DFT results

DFT (PBEsol) predicts that a (010) film of Bi5Sb7 (about 13 Å thick ({11-20} on the underlying hexagonal axes), with Sn for the outermost Sb) has a calculated band gap of 0.00 eV. DFT (PBEsol) predicts that the Rh4VMg3 (110) surface (space group P4/mmm) (4.3 Å thick) has a density of states within about 0.2 eV of the Fermi level of 0.812 states/eV per atom and a largest spin moment on one atom of 0.000 μB. hybrid DFT (HSE06) gives AgV4Te8 (space group I-4m2) a density of states within about 0.4 eV of the Fermi level of 0.238 states/eV per atom, a spin polarisation near the Fermi level of -21.31 % and a largest spin moment on one atom of 2.030 μB. SG4 predicts that Ga2MgCa (space group Fm-3m) (remark: doubtful: it includes the strain energy of another functional's geometry) has a formation energy of -0.33 eV per atom. hybrid DFT (HSE06) predicts that CsGaSe2 (space group C2) has a calculated widest gap near the Fermi level of 3.457 eV and a calculated gap between filled and empty levels of 3.457 eV. optPBE-vdW gives a neutral Li interstitial defect in ordered Mg0.125Zn0.875S0.5Se0.5 (space group P3m1) (48-atom cell, μi = μi(pure element)) (remark: doubtful: it includes the strain energy of another functional's geometry) a formation energy of 0.82 eV. MS1 gives Co5Rh2Ru2 (space group Imm2) a density of states within about 0.4 eV of the Fermi level of 1.035 states/eV per atom, a spin polarisation near the Fermi level of -3.20 % and a largest spin moment on one atom of 1.921 μB. DFT (LDA) gives P replacing Se in ordered Sn0.5Ge0.5Se0.5Te0.5 (space group Cm) (1 out of 9) (remark: doubtful: it includes the strain energy of another functional's geometry) a substitution energy of 0.92 eV. hybrid DFT (HSE06) predicts that GaIr3Ni3Fe5 (space group C2) has a net magnetic moment of 1.58 μB per atom. HISS predicts that the Y3Ca (11-20) surface (space group P-6m2) (3.6 Å thick) (remark: doubtful: it includes the strain energy of another functional's geometry) has a surface energy of 0.90 J/m². MACE-MPA-0 (machine-learned potential) predicts that Fe4YAs2 (space group P42/mnm) has a lowest optical phonon at the zone centre (negative if imaginary) of 69.11 cm⁻¹. r2SCAN+rVV10 gives Mn replacing Mg in V2MgO4 (space group I41/amd) (1 out of 4) (remark: not the ground state) a density of states within about 0.4 eV of the Fermi level of 0.436 states/eV per atom, a spin polarisation near the Fermi level of 99.53 %, a net spin moment of the cell of 21 μB and a largest spin moment on one atom of 4.144 μB. SevenNet-l3i5 (machine-learned potential) predicts that NiCo2Ru (space group P-6m2) has a shear modulus (Hill average) of 75.07 GPa, a Young's modulus (Hill average) of 199.6 GPa, an elastic constant C11 of 307.9 GPa, an elastic constant C12 of 177.4 GPa, an elastic constant C13 of 113.2 GPa and an elastic constant C33 of 332.6 GPa. DFT (LDA) gives the (11-20) surface of In3GaP2Sb2 (space group R3m) (8.6 Å film) an ionization potential of 5.05 eV. DFT (r2SCAN) predicts that the ordered Hf0.5Zr2.5Ru2 (110) surface (space group P4/mmm) (4.6 Å thick) has a surface energy of 1.89 J/m². hybrid DFT (HSE06) gives Bi replacing Po in Cs2PoBr6 (space group Fm-3m) (1 out of 4) a calculated widest gap near the Fermi level of 2.764 eV and a calculated gap between filled and empty levels of 0.000 eV. WC predicts that a (110)-oriented film of BiPdCa (~7 Å thick) has a calculated band gap of 0.00 eV. DFT (r2SCAN) gives RuPd5GeSi2 (space group Amm2) a formation energy of -0.52 eV per atom. DFT (r2SCAN) predicts that Br substituting for Se in pyrite-type MgSe2 (space group Pa-3) (1 in 16) has a net spin moment of the cell of 0.999 μB and a largest spin moment on one atom of 0.451 μB. hybrid DFT (HSE06) gives N replacing C in GaCoFe2C (space group P2/m) (1 out of 6) (remark: doubtful: the cell isn't fully relaxed) a substitution energy of -0.49 eV. DFT (PBEsol) predicts that InBi (space group P4/nmm) has a lattice constant a of 4.896 Å and a lattice constant c of 4.871 Å. In the lab, it shows a = 5.012, c = 4.779 Å (PbO type, neutron powder diffraction). PET-OMat-S (machine-learned potential) predicts that Mg2HgZnSe4 (space group I-42m) has an elastic constant C44 of 24.41 GPa, a Poisson's ratio (Hill average) of 0.331, a longitudinal speed of sound in a polycrystal of 3.809 km/s, a transverse speed of sound in a polycrystal of 1.915 km/s and an elastic Debye temperature of 213.3 K. DFT (r2SCAN) gives Se substituting for Te in MgPd5Te (space group P4/mmm) (1 in 4) a lattice constant a of 4.021 Å, a lattice constant c of 7.248 Å, a mean distance from the doped site to its 8 nearest neighbours of 2.597 Å and a change in volume per atom of -1.323 %. optB88-vdW gives Ba2As (space group I4/mmm) a density of states within about 0.2 eV of the Fermi level of 0.608 states/eV per atom.